1. clean (110) surface of tungsten in comparison with amorphous Ta$_2$O$_5$ bearing 4.7 OH per square nanometer, initial uptake of tetrakis(dimethylamido)hafnium after the inhibitor aniline (100 Pa; a full layer wherever it stays), precursor pressure at the surface 10 Pa: transition-state theory on r2SCAN+rVV10 (no better than guessing on published processes) (remark: this method missed its lab check on sticking probabilities; first steps on ideal surfaces, not a film's selectivity; one patch of a glass that a learned potential made; the slab has a lower form; this approach missed its lab check on selectivity; uptake on Ta2O5 is rough; uptake on W(110) is rough) log10 of the relative uptake rate on W(110) versus Ta$_2$O$_5$ at 150 °C -3.9, log10 of the relative uptake rate on W(110) versus Ta$_2$O$_5$ at 250 °C 13.5, log10 of the relative uptake rate on W(110) versus Ta$_2$O$_5$ at 350 °C 11.4